When C2H8BrN (space group C2/m) is calculated with DFT (LDA), the hole mass (harmonic mean over directions) is 1.883 m_e.
When AlAsGaP (space group #156) ((0001)-plane biaxial strain: -1.5%) is calculated with BEEF-vdW, the hole mass (harmonic mean over directions) is 0.196 m_e, the energy relative to the unstrained cell is 5.677 meV/atom and the mean in-plane stress, positive in tension is -2.721 GPa.
We ran AM05 on IrLiO6Si2 (space group #146) (remark: doubtful) and found that its hole mass (harmonic mean over directions) is 3.015 m_e.
When YAP (AlO3Y) ((100)-plane biaxial strain: +3%) is calculated with LAK, the hole mass (harmonic mean over directions) is 1.042 m_e.
We ran DFT (r2SCAN) on Ag3P11 (space group #8) and found that its hole mass (harmonic mean over directions) is 0.353 m_e.
When Br2Pb (space group #166) is calculated with DFT (LDA) (remark: doubtful), the hole mass (harmonic mean over directions) is 1.116 m_e.
We ran mBEEF on LiNaNb2S4 (space group #164) and found that its hole mass (harmonic mean over directions) is 0.603 m_e.
When Ca2F2S (space group #164) is calculated with DFT (LDA) (remark: doubtful), the hole mass (harmonic mean over directions) is 1.093 m_e.
When Mg3Hg2Se5 (space group I-4m2) (+0.75% biaxial strain in the (001) plane) is calculated with DFT (LDA), the hole mass (harmonic mean over directions) is 0.290 m_e.
When Al2LaO6Sc (space group #44) ((001)-plane biaxial strain: +1.6%) is calculated with DFT (r2SCAN), the hole mass (harmonic mean over directions) is 1.228 m_e, the energy relative to the unstrained cell is 5.913 meV/atom and the mean in-plane stress, positive in tension is 5.932 GPa.
We ran rMS-RPBEl on O6PbV2 (space group #162) and found that its hole mass (harmonic mean over directions) is 0.609 m_e.
When CsF4P (space group #5) is calculated with DFT (PBEsol) (remark: doubtful), the hole mass (harmonic mean over directions) is 5.264 m_e.